## In at the Cu(111)/Ti(0001) coincidence interface, one solute atom per 0.66 nm², with Ti strained -0.6% and -0.6% to fit a 4:3 surface-cell match at 30° rotation
r²SCAN results
remark: not checked against measurements; an idealized interface, with no sites tried inside the Ti
energy change on moving the solute from a substitutional site in bulk Cu to the most stable segregation site: -0.11 eV

## Bi at the Σ13 (431)[-111] symmetric tilt grain boundary in fcc Cu, substituting for Cu 1.6 Å from the boundary plane, one solute atom per 0.98 nm²
r²SCAN results
remark: this method missed its lab check
energy of the segregated solute minus that of the solute on a substitutional site in bulk Cu: -1.19 eV

## Fe at the coincidence interface of Cu(111) with Ta-terminated WC-type TaN(0001), one solute atom per 0.66 nm², matched at 4:3 surface cells, rotated by 30°, TaN strained by -0.6% and -0.6%
RPBE results
remark: not checked against measurements; an idealized interface, with no sites tried inside the TaN
energy change on moving the solute from a substitutional site in bulk Cu to the most stable segregation site: -0.45 eV

## platinum at the commensurate interface between Cu(111) and the Ta-terminated (0001) surface of trigonal Ta$_2$N, solute at an Cu site, 1.0 Å from the interface plane, 0.72 nm² of interface per solute atom, matching 13:9 surface unit cells, rotated 13.9°, Ta$_2$N at -1.2% and -1.2% strain
r²SCAN results
remark: not checked against measurements; an idealized interface, with no sites tried inside the Ta2N
energy of the segregated solute minus that of the solute on a substitutional site in bulk Cu: -0.33 eV

## Rh at the coincidence interface between Cu(111) and bcc Ta(110), most strongly compressed Cu site, area per solute 0.78 nm², surface cells matched 14:10, θ = 10.2°, ε(Ta) = 3.1% and -2.7%
r²SCAN results
remark: not checked against measurements; an idealized interface, with no sites tried inside the Ta
energy of the segregated solute minus that of the solute on a substitutional site in bulk Cu: 0.11 eV